We ran SevenNet-0 (machine-learned potential) on the (010) surface of Co2Pt2Cu in Imm2 (5.4 Å film) and found that its surface formation energy is 1.92 J/m^2.
When a (001)-oriented surface of NbCoAl in Pnma, orthorhombic (10.9 Å slab) is calculated with PET-OMat-S (machine-learned potential), the surface formation energy is 2.00 J/m^2.
We ran r2SCAN+SOC on a (010)-oriented surface of Cs₂BaSn₂S₄ in C2/m, monoclinic (8.3 Å slab) (remark: doubtful: it includes the strain energy of another functional's geometry) and found that its surface formation energy is 0.20 J/m^2.
We ran PBEsol on the (100) surface of SrScSb in P4/nmm (9.0 Å film) and found that its surface formation energy is 0.84 J/m^2.
When a (112̄0)-oriented surface of La₂NiTiO₆ in R3̄, rhombohedral (8.3 Å slab) is calculated with PET-OMat-S (machine-learned potential) (remark: not the ground state), the surface formation energy is 0.91 J/m^2.
When a (010)-oriented surface of Nb₅V in C2/m, monoclinic (6.8 Å slab) is calculated with optB88-vdW (remark: doubtful: it includes the strain energy of another functional's geometry), the surface formation energy is 2.12 J/m^2.
We ran PET-OMat-S (machine-learned potential) on a (100)-oriented surface of CaFeIrP₂ in I4̄m2, tetragonal (7.8 Å slab) (remark: doubtful: the cells may differ in a second way, such as a distortion that only some of them made, so their differences needn't come from the stated change) and found that its surface formation energy is 1.18 J/m^2.
When a (112̄0)-oriented surface of InAu₂Sb in R3̄m, rhombohedral (4.2 Å slab) is calculated with PET-OMAD-S (machine-learned potential), the surface formation energy is 0.57 J/m^2.
When the (100) surface of YGe in Pnma (11.8 Å film) is calculated with PBEsol, the surface formation energy is 1.69 J/m^2.
We ran HSE06 on a (100)-oriented surface of YPd₂Si in Pnma, orthorhombic (3.6 Å slab) (remark: doubtful: it includes the strain energy of another functional's geometry) and found that its surface formation energy is 1.58 J/m^2.
When a (110)-oriented surface of Heusler YPd₂Sn (7.1 Å slab) is calculated with WC, the surface formation energy is 1.24 J/m^2.
We ran r²SCAN on a (010)-oriented surface of HfZr₂TiN₂ in Amm2, orthorhombic (15.2 Å slab) (remark: doubtful: it includes the strain energy of another functional's geometry) and found that its surface formation energy is 2.38 J/m^2.
When the (11-20) surface of Y2NiAs2 in P63/mmc (6.1 Å film) is calculated with HSE06 (remark: doubtful: it includes the strain energy of another functional's geometry), the surface formation energy is 1.48 J/m^2.
When a (100)-oriented surface of SrCeI₄ in C2/c, monoclinic (8.3 Å slab) is calculated with PBEsol, the surface formation energy is 0.28 J/m^2.
When the (010) surface of Ba2CoN2 in C2/m (8.4 Å film) is calculated with PBEsol, the surface formation energy is 0.62 J/m^2.
When a (001)-oriented surface of Pt₂GaSi in P2₁/m, monoclinic (12.5 Å slab) is calculated with r²SCAN, the surface formation energy is 1.41 J/m^2.
When the (001) surface of Mg3Pd3Ga2 in Cmcm (13.1 Å film) is calculated with HSE06 (remark: doubtful: it includes the strain energy of another functional's geometry), the surface formation energy is 0.99 J/m^2.
When the (110) surface of Hf2Zr2TiN5 in I4mm (4.5 Å film) is calculated with vdW-DF-cx (remark: doubtful: it includes the strain energy of another functional's geometry), the surface formation energy is 1.95 J/m^2.
We ran PBEsol on the (101) surface of Sc3Ir2Zn in P4/mmm (12.1 Å film) and found that its surface formation energy is 2.20 J/m^2.
When a (100)-oriented surface of Pd₂Au₂Bi in P4/mbm, tetragonal (14.5 Å slab) is calculated with HSE06 (remark: doubtful: it includes the strain energy of another functional's geometry), the surface formation energy is 0.98 J/m^2.
We ran HSE06 on the (001) surface of Ti2GeO6 in P42/mnm (4.4 Å film) and found that its surface formation energy is 2.34 J/m^2.
We ran r²SCAN on a (112̄0)-oriented surface of Y₂Ni₂Te in P6̄m2, hexagonal (8.0 Å slab) and found that its surface formation energy is 1.17 J/m^2.
We ran HSE12s on a (101̄0)-oriented surface of NaRhS₂ in P3̄m1, trigonal (9.3 Å slab) (remark: doubtful: it includes the strain energy of another functional's geometry) and found that its surface formation energy is 0.85 J/m^2.
When the (110) surface of PtAu5Ag4 in P4/mmm (8.1 Å film) is calculated with N12 (remark: doubtful: it includes the strain energy of another functional's geometry), the surface formation energy is 1.11 J/m^2.